Simulation summary

crystal, symmetry, case, theory, remark, result
gaseous Si(OMe)(OiPr), -, name: isopropoxo(methoxo)silicon, ωB97M-V//ωB97X-D3(BJ), not checked against measurements, first adiabatic ionization energy 8.40 eV
elementary step CH3C(CH)O* + O* → CH3C(C)O* + OH* on Ru(10-15), -, -, optB88-vdW//rev-vdW-DF2, the same calculation in rev-vdW-DF2 missed its lab check, energy barrier measured from the isolated adsorbed reactants 1.31 eV
Si-for-Mo substitution in a freestanding monolayer of MoSi2N4, -, -, dielectric-dependent range-separated hybrid r2SCAN, such values missed their lab check, E(+/0) - E_VBM 0.42 eV; E_CBM - E(+/0) 2.43 eV; vacuum-aligned ε(+1/0) -5.61 eV; E(0/-) - E_VBM 1.32 eV; E_CBM - E(0/-) 1.53 eV; vacuum-aligned ε(0/-1) -4.70 eV
Mg5Hg3, P63/mcm, geometry optimized at the r²SCAN level, PBEsol + Boltzmann transport with a constant mean free path, the same calculation in r2SCAN missed its lab check, apparent carrier density 1/(e·abs(⟨R_H⟩)) at 295 K 1.65 ×10²² cm⁻³; carrier Hall mobility normalised to a mean free path of 1 nm at 295 K 2.38 cm² V⁻¹ s⁻¹